AlInO<sub>6</sub>Zn<sub>3</sub> in R3m, No. 160, uniaxially strained by -2.4% along [1-100]
functional: r2SCAN meta-GGA
energy difference ΔE with respect to the unstrained lattice: 3.328 meV per atom
uniaxial stress σ (positive in tension): -3.698 GPa

iron thiochromite in Fd-3m, No. 227, uniaxially strained by +1.2% along [110]
functional: DFT (PBEsol)
D<sub>calc</sub>: 4.179 g/cm³
avg. NN distance r<sub>NN</sub>: 2.260 Å
min. Fe–1NN distance: 2.218 Å
maximum distance from Fe to its first-shell neighbors: 2.225 Å
mean transverse strain ε<sub>trans</sub>: -0.370 %
expt.: unstrained FeCr2S4 (daubréelite, Fd-3m): density 3.842 g/cm³ (calculated from X-ray cell)